hexagonal Nd₃CuSnS₇ [No. 173] by r2SCAN (remark: without LO-TO splitting) => top zone-centre optical mode 384 1/cm
rhombohedral CsRhS₂ [No. 166] by r2SCAN (remark: without LO-TO splitting) => top zone-centre optical mode 320 1/cm
LiBr3·2H2O [P1] by r2SCAN+rVV10 (remark: without LO-TO splitting) => top zone-centre optical mode 3710 1/cm
tetragonal GeC₄ [No. 88] by r2SCAN (remark: without LO-TO splitting) => top zone-centre optical mode 1103 1/cm
cubic CaTiF₆ [No. 225] by r2SCAN (remark: without LO-TO splitting) => top zone-centre optical mode 654 1/cm
triclinic Ho₉Ti₆TaO₂₈ [No. 1] by r2SCAN (remark: without LO-TO splitting) => top zone-centre optical mode 852 1/cm
rhombohedral BiAsSe₃ [No. 160] by r2SCAN+rVV10 (remark: without LO-TO splitting) => top zone-centre optical mode 220 1/cm
BaLa2O4 [Pnma] by HSE06 (remark: without LO-TO splitting) => top zone-centre optical mode 547 1/cm
monoclinic LaBN₂ [No. 4] by r2SCAN (remark: without LO-TO splitting) => top zone-centre optical mode 1187 1/cm
monoclinic ZnBe(SeCN)₄ [No. 4] by r2SCAN (remark: without LO-TO splitting) => top zone-centre optical mode 2213 1/cm
monoclinic CdZn₂PBr₃ [No. 6] by r2SCAN+rVV10 (remark: without LO-TO splitting) => top zone-centre optical mode 402 1/cm
TiOCl2 [Imm2] by r2SCAN+D4 (remark: without LO-TO splitting) => top zone-centre optical mode 715 1/cm
orthorhombic AgBiI₄ [No. 74] by r2SCAN+rVV10 (remark: without LO-TO splitting) => top zone-centre optical mode 136 1/cm
orthorhombic ZnSnS₂ [No. 62] by r2SCAN (remark: without LO-TO splitting) => top zone-centre optical mode 343 1/cm
Cs2B2S3O13 [P21/c] by r2SCAN+rVV10 (remark: without LO-TO splitting) => top zone-centre optical mode 1379 1/cm
cubic Ba₂YAsO₆ [No. 225] by PBEsol (remark: without LO-TO splitting) => top zone-centre optical mode 731 1/cm